{"compound": "gaseous SnCl2(NMe2)", "system": "name: dichloro(dimethylamido)tin", "method": "binary-encounter-Bethe (BEB) theory on Hartree-Fock orbitals with an ωB97M-V threshold", "remark": "this method missed its lab check; its ionization threshold is unsure", "peak total electron-impact ionization cross section [Å²]": 17.6}
{"compound": "tetragonal Hf₀.₅Zr₀.₅O₂:Y,W (P42/nmc, 6.25% Y and 3.12% W relative to all cations)", "system": "fully relaxed, single Zr₁₅Hf₁₄Y₂WO₆₄ SQS", "method": "r²SCAN", "remark": "not checked against measurements", "calculated band gap (counting any defect levels) [eV]": 3.29}
{"compound": "polar orthorhombic (Pca21) ZrO2 with Y on 3.12% of the cation sites and Cl on 1.56% of the anion sites", "system": "stress-free, one quasi-random Zr31YO63Cl cell", "method": "r²SCAN", "remark": "not checked against measurements", "Hill bulk modulus [GPa]": 195, "Hill shear modulus [GPa]": 102}
{"compound": "encounter complex of WBr₅ and HN(CH₃)₂ in the gas-phase protolysis yielding W(N(CH₃)₂)Br₄ and HBr", "system": "doublet spin state", "method": "ωB97X-D3(BJ)", "H-Br distance (bond that the reaction forms) [Å]": 2.74, "H-Br Mayer bond order (bond that the reaction forms)": 0.00}
{"compound": "SiH₂I₂* dissociation into SiHI₂* and H* on Si-terminated NbSi₂(101̄2) with 6.5 preadsorbed Br atoms per nm²", "system": "1.53 nm² of surface per periodic cell", "method": "r2SCAN+rVV10//rev-vdW-DF2", "remark": "not checked against measurements; the surface itself rearranges; the layer rearranges into a higher form than its reference, and a lower one may exist", "reaction energy (each species adsorbed separately) [eV]": 0.22}
{"compound": "In-Ga-Zn oxide (amorphous, 2:1:3 metal atomic ratio)", "system": "Zn atom (bonded to 5 O; to 4 O without the defect; 3.81 Å from the defect) at an O vacancy holding one H (charge +1; as H on metal; the missing O was bonded to 1 In and 2 Zn; nearest metals Zn at 1.8 Å, In at 2.0 Å, Zn at 2.6 Å, Zn at 3.4 Å and Zn at 3.4 Å)", "method": "r²SCAN", "remark": "such values missed their lab check; a learned potential made the glass", "quadrupole coupling C_Q of ⁶⁷Zn [MHz]": 21.5, "field-gradient asymmetry η": 0.60}
{"compound": "RuCl/RuAl(110) with mixed Al/Ru termination", "method": "r2SCAN+rVV10//rev-vdW-DF2", "remark": "the same calculation in rev-vdW-DF2 missed its lab check; the slab's lower magnetic state isn't used", "formation energy (against Ru(s), HCl(g) and H2(g)) [eV]": -0.19}
{"compound": "a regular Si-Si bond with added H and F near the interface of Si4O5N2 on Si(001)", "system": "1.0 Å into the Si from interface 1", "method": "HSE", "remark": "one site in one model; not checked against measurements", "binding energy (positive if bound) relative to a free H atom and a free F atom (charge +2 before and after) [eV]": 8.37, "binding energy (positive if bound) relative to a free H atom and a free F atom (charge 0 before and after) [eV]": 6.94, "binding energy (positive if bound) relative to a free H atom and a free F atom (Fermi level at the VBM of Si) [eV]": 7.04, "binding energy (positive if bound) relative to a free H atom and a free F atom (Fermi level at mid-gap of Si) [eV]": 6.94, "binding energy (positive if bound) relative to a free H atom and a free F atom (Fermi level at the CBM of Si) [eV]": 6.94}
{"compound": "vapor-phase conversion of AlH(CH₃)Cl and AlH₃ into AlH₂Cl and AlH₂(CH₃) by exchange of ligands", "method": "PBE0-D3(BJ)//ωB97X-D3(BJ)", "remark": "not checked against measurements", "reaction enthalpy at 298 K [kJ/mol]": 5.3}
{"compound": "reaction Rh(EtCp)(cod)* → Rh(cyclo[CH2CH2CHCHCH2CHCHCH])(EtCp)* + H* on Rh(211) precovered with 7.9 O per nm²", "system": "1.78 nm² cell, cod: 1,5-cyclooctadiene", "method": "r2SCAN+rVV10//rev-vdW-DF2", "remark": "the same calculation in rev-vdW-DF2 missed its lab check on clean surfaces' barriers; the layer rearranges into a higher form than its reference, and a lower one may exist; the slab's lower magnetic state isn't used; it binds differently on the clean surface", "energy of the transition state less that on the clean surface, both relative to the gas [eV]": 2.30}
{"compound": "wurtzite AlN", "system": "sulfur incorporated on the nitrogen sublattice adjacent to silicon incorporated on the aluminum sublattice (S_N–Si_Al), charge +1, spin 1/2, about Cs symmetry, nucleus: N with 1 Si at 1.78 Å and 3 Al at 1.93 Å, 1.78 Å from the atom with the most spin", "method": "r2SCAN on HSE06 geometries", "remark": "in a test radical the isotropic part was over 25% off the all-electron value", "isotropic ¹⁴N hyperfine coupling a [MHz]": 29.0, "axial ¹⁴N hyperfine coupling b (A∥ = a + 2b) [MHz]": 1.99}
{"compound": "single Hf adatom at a close-packed step of V(110)", "method": "transition-state theory on PBEsol", "remark": "the same calculation in r2SCAN+rVV10 missed its lab check on barriers", "rate per path of hopping on the terrace (25 °C) [s⁻¹]": 2.6e+10, "rate per path of hopping on the terrace (100 °C) [s⁻¹]": 5.8e+10}
{"compound": "amorphous InZnO_x (In/Zn = 1/5)", "system": "O atom (neighbours Zn at 1.90 Å (which has 3 O), Zn at 1.92 Å (4 O), Zn at 2.01 Å (4 O), Zn at 2.04 Å (4 O); 2.4 Å from the defect) at an O vacancy (charge +2; the missing O was bonded to 4 Zn; nearest metals Zn at 1.9 Å, Zn at 2.3 Å, Zn at 2.3 Å, Zn at 2.6 Å and Zn at 3.1 Å), spectral broadening 1 eV, measured ZnO peak used as the energy calibration standard", "method": "r2SCAN with a full core hole", "remark": "not checked against measurements; a learned potential made the glass", "peak cross-section of the O K-edge absorption (1st of 3 peaks) [Mb]": 0.93, "peak cross-section of the O K-edge absorption (2nd of 3 peaks) [Mb]": 0.75, "peak cross-section of the O K-edge absorption (3rd of 3 peaks) [Mb]": 0.56}
{"compound": "baddeleyite (ZrO₂)", "system": "carbon incorporated on the oxygen sublattice adjacent to niobium incorporated on the zirconium sublattice (C_O–Nb_Zr), most stable configuration of each charge state", "method": "HSE", "remark": "not checked against measurements", "relaxation volume (charge +3, Fermi level at the valence band top) [Å³]": 1.9, "relaxation volume (charge +3, Fermi level at the conduction band bottom) [Å³]": 0.2, "slope of the formation energy with tensile biaxial strain in the (001) plane (charge +3, Fermi level at the valence band top) [meV/%]": 47, "slope of the formation energy with tensile strain under uniaxial stress along [100] (charge +3, Fermi level at the valence band top) [meV/%]": 31}
{"compound": "TiAl", "space_group": "P4/mmm, tetragonal", "system": "L1₀, uniaxial compressive stress along [110], all other stress components zero", "method": "r²SCAN", "distance between the Ti-Ti neighbours that the load stretches most (at 10% compressive strain) [Å]": 2.842, "distance between the Ti-Ti neighbours that the load stretches most (at 12% compressive strain) [Å]": 2.841}
{"compound": "RuO₂", "space_group": "P4₂/mnm, tetragonal", "system": "S trapped at a vacancy of Ru, S adjacent to 3 O, relative to the defect-free crystal and gas-phase S₂, pure Ru as reservoir for the removed Ru", "method": "RPBE on rescaled r2SCAN geometries", "remark": "not checked against measurements; run without spin, though r2SCAN would give the crystal moments", "solution energy (without zero-point energy) [eV]": 1.87, "solution energy (with zero-point energy from r2SCAN) [eV]": 1.94}
{"compound": "polar orthorhombic (Pca21) Hf₀.₅Zr₀.₅O₂ with Sr on 6.25% of the cation sites and Nb on 12.5% of the cation sites", "system": "fully relaxed, single Hf₁₃Zr₁₃Nb₄Sr₂O₆₄ SQS", "method": "DFT-LDA", "remark": "not checked against measurements", "lattice constant a [Å]": 5.205, "lattice constant b [Å]": 5.009, "lattice constant c [Å]": 5.057}
{"compound": "adsorbed Ni monomer at a type-B step (triangular microfacet) on Co(0001)", "method": "RPBE", "distance to the nearest Co atom (at the step's foot) [Å]": 2.38, "Bader charge (at the step's foot) [e]": -0.10, "magnitude of its Hirshfeld spin moment (at the step's foot) [μB]": 0.88}
{"compound": "aqueous cleavage of the Si-C bond of SiF3-CH=CH2 (a cluster model of a low-k film, as made or after a plasma) by F⁻", "system": "3 additional explicit H₂O, etchant at 1 mol L⁻¹, associative reaction path", "method": "DLPNO-CCSD(T)/CBS//B3LYP-D4 plus ωB97M-V/SMD solvation", "remark": "this method missed its lab check", "Gibbs energy barrier at 25 °C (largest rise from the reactants or any minimum reached first) [kJ/mol]": 122.7, "log10 of the Eyring rate per bond in s⁻¹ (25 °C, 1 mol/L of etchant)": -8.7}
{"compound": "Ta(110) (clean)", "system": "band of the C-C stretch of CH bonded to two C and Ru (mixed with the bend of CH bonded to two C and Ru; the higher in wavenumber of 2 such; 2 modes per cell) at the reacting site after the step RuCp2 → Ru(C5H5)* + C5H5*, cell covering 1.2 square nanometres", "method": "rev-vdW-DF2", "remark": "not checked against measurements; the product may have lower forms", "infrared intensity (per cell, field normal to the surface) [km/mol]": 0.8}
{"compound": "aqueous Si–O hydrolysis (cluster: SiF₃-OSi(OSiH₃)₃, model for: SiO₂, reagent: H2O, assisting species: H₃PO₄)", "system": "3 additional explicit H₂O, etchant at 1 mol L⁻¹, associative reaction path", "method": "ωB97M-V/SMD//B3LYP-D4", "remark": "this method missed its lab check", "Gibbs energy barrier at 25 °C (largest rise from the reactants or any minimum reached first) [kJ/mol]": 31.2, "log10 of the Eyring rate per bond in s⁻¹ (25 °C, 1 mol/L of etchant)": 7.3, "log10 of the second-order Eyring rate constant per bond in L mol⁻¹ s⁻¹ (25 °C, dilute limit)": 7.3}
{"compound": "(0001)-oriented wurtzite Al₀.₈₆Sc₀.₁₄N between short-circuited nitrogen-terminated NbN(111) electrodes", "system": "monodomain ordered-alloy slab of 8 cation planes, minority cations forming zigzag chains, NaCl-structure NbN strained to be commensurate with the slab", "method": "PBEsol on r2SCAN+rVV10 geometries", "remark": "not checked against measurements; an electrode reconstructed; an interface reacted", "out-of-plane electric field in the film (negative if it opposes the polarization) [MV/cm]": -3.1}
{"compound": "a 6-atom Zn cluster on monolayer 1T-PtSe2", "system": "unreacted with the surface", "method": "r2SCAN+rVV10", "remark": "this method missed its lab check; a larger cell may hold a lower, longer shape; the flat form isn't level", "energy of the heaped or upright form less the flat-lying form [eV]": 0.33}
{"compound": "cleavage of the Ge–Ge bond in the Ge cluster model Ge(OH)F₂-GeH₃ by aqueous HF₂⁻", "system": "3 additional explicit H₂O, etchant at 1 mol L⁻¹, associative reaction path", "method": "LC-ωPBE-D3(BJ)/SMD//B3LYP-D4", "remark": "this method missed its lab check", "Gibbs energy of the reactant complex relative to the separated reactants (25 °C) [kJ/mol]": 26.2, "Gibbs energy of the first intermediate relative to the separated reactants (adduct, 25 °C) [kJ/mol]": 8.6, "Gibbs energy of the second transition state relative to the separated reactants (Ge-F forms and 3 H transfers, 25 °C) [kJ/mol]": 53.2, "Gibbs energy of the second intermediate relative to the separated reactants (adduct, 25 °C) [kJ/mol]": 18.9, "Gibbs energy of the third transition state relative to the separated reactants (Ge-Ge breaks and H transfer, 25 °C) [kJ/mol]": 158.4, "Gibbs energy of the third intermediate relative to the separated reactants (with the bond broken and a new group on the center, 25 °C) [kJ/mol]": 132.5}